We ran r2SCAN on Y4Cu3In (Pmm2) and found that its mean Bader basin volume (Y) is 18.3 Å³, its mean Bader basin volume (Cu) is 26.2 Å³ and its mean Bader basin volume (In) is 33.5 Å³.
When Sc2Pt9Au (P4/mmm) is calculated with r2SCAN, the mean Bader basin volume (Sc) is 9.0 Å³, the mean Bader basin volume (Pt) is 17.3 Å³ and the mean Bader basin volume (Au) is 16.0 Å³.
We ran r2SCAN on NaTlBe2F6 (C2/c) and found that its mean Bader basin volume (Na) is 8.2 Å³, its mean Bader basin volume (Tl) is 26.8 Å³, its mean Bader basin volume (Be) is 1.3 Å³ and its mean Bader basin volume (F) is 15.4 Å³.
We ran r2SCAN on Fe2IrB (Cmcm) and found that its mean Bader basin volume (Fe) is 9.5 Å³, its mean Bader basin volume (Ir) is 16.6 Å³ and its mean Bader basin volume (B) is 7.5 Å³.
We ran r2SCAN on In3NiNb12 (Pmmm, #47) and found that its mean Bader basin volume (Nb) is 17.6 Å³, its mean Bader basin volume (Ni) is 16.6 Å³ and its mean Bader basin volume (In) is 20.6 Å³.
When Ag8Ga2Sn (Imm2) is calculated with r2SCAN, the mean Bader basin volume (Ag) is 18.2 Å³, the mean Bader basin volume (Ga) is 16.1 Å³ and the mean Bader basin volume (Sn) is 21.2 Å³.
When In4Mg7Ca3 (C2/m, #12) is calculated with r2SCAN, the mean Bader basin volume (Ca) is 16.6 Å³, the mean Bader basin volume (Mg) is 12.7 Å³ and the mean Bader basin volume (In) is 56.4 Å³.
We ran r2SCAN on La2ZnIn (P4/mmm) and found that its mean Bader basin volume (La) is 26.0 Å³, its mean Bader basin volume (Zn) is 27.4 Å³ and its mean Bader basin volume (In) is 35.4 Å³.
When AlIn3La3 (C2/m, #12) is calculated with r2SCAN, the mean Bader basin volume (La) is 27.3 Å³, the mean Bader basin volume (In) is 35.2 Å³ and the mean Bader basin volume (Al) is 22.9 Å³.
We ran r2SCAN on CuPt2Ir (R-3m, #166) and found that its mean Bader basin volume (Ir) is 14.7 Å³, its mean Bader basin volume (Pt) is 15.6 Å³ and its mean Bader basin volume (Cu) is 10.9 Å³.
When Ag2TeSeS2 (Cc, #9) is calculated with r2SCAN+rVV10, the mean Bader basin volume (Ag) is 21.0 Å³, the mean Bader basin volume (Te) is 23.2 Å³, the mean Bader basin volume (Se) is 27.7 Å³ and the mean Bader basin volume (S) is 23.8 Å³.
When ZnIrY (Cmcm, #63) is calculated with r2SCAN, the mean Bader basin volume (Y) is 15.1 Å³, the mean Bader basin volume (Ir) is 26.4 Å³ and the mean Bader basin volume (Zn) is 15.0 Å³.
When C9H6CrO3 (P21/m) is calculated with r2SCAN+rVV10, the mean Bader basin volume (Cr) is 8.9 Å³, the mean Bader basin volume (H) is 5.9 Å³, the mean Bader basin volume (C) is 10.5 Å³ and the mean Bader basin volume (O) is 19.1 Å³.
When NaAg2US4 (I-4m2) is calculated with r2SCAN, the mean Bader basin volume (Na) is 8.1 Å³, the mean Bader basin volume (Ag) is 18.9 Å³, the mean Bader basin volume (U) is 18.5 Å³ and the mean Bader basin volume (S) is 25.2 Å³.
When La2Ni3Ir (R-3m) is calculated with r2SCAN, the mean Bader basin volume (La) is 19.1 Å³, the mean Bader basin volume (Ni) is 14.2 Å³ and the mean Bader basin volume (Ir) is 20.7 Å³.
We ran r2SCAN on BiLa3O2 (I4/mmm, #139) and found that its mean Bader basin volume (La) is 23.1 Å³, its mean Bader basin volume (Bi) is 47.4 Å³ and its mean Bader basin volume (O) is 13.5 Å³.